Calculated properties

HSE06 run on Ag4Zn2SnGeS8 (No. 1) finished: computed electronic band gap = 2.0 eV
LDA run on Fe3MoAl2 (No. 156) (remark: doubtful: it includes the strain energy of another functional's geometry) finished: Fe2Al–Mo2Al mixing energy (P-3m1 endmembers as reference) = 83.30 meV/atom
WC run on KRb3Cl4F4 (No. 38) finished: computed electronic band gap = 2.9 eV
r²SCANh run on SrZnOTe (No. 186), +0.75% (10-10) biaxial strain finished: computed electronic band gap = 2.9 eV
r2SCAN run on ZnAlAsS (No. 160), -3.6% biaxial strain parallel to (0001), zero out-of-plane strain finished: ΔE vs. the undeformed cell = 34.77 meV/atom, average in-plane stress (σ_xx + σ_yy)/2 (tensile > 0) = -7.730 GPa
r2SCAN run on In2GaAl2N5 (I-4m2) finished: cell volume per atom = 13 Å³ per atom
HSE06 run on Na3NbS2Se2 (Fmm2) finished: computed E_g^dir = 2.329 eV
B3PW91 run on B3As2Sb (No. 156), -1.5% (10-10) biaxial strain finished: computed E_g^dir = 2.660 eV
PET-OMAD-S (machine-learned potential) run on K2CaPbBr6 (No. 146) finished: cell volume per atom = 36 Å³ per atom
SevenNet-0 (machine-learned potential) run on Ga4AlSb3As2 (Imm2) finished: lowest optical phonon frequency at Γ (imaginary shown as negative) = 47.29 cm⁻¹
HSE06+D3(BJ) run on Sc4Se3SCl4 (No. 42), -2% (001) biaxial strain finished: computed electronic band gap = 2.1 eV
HSE06 run on LaTi2Si2N (I4/mmm), on the lattice of LaRu2Si2N finished: density of electronic states g(E) within roughly 0.2 eV on either side of the Fermi level = 0.674 states/eV per atom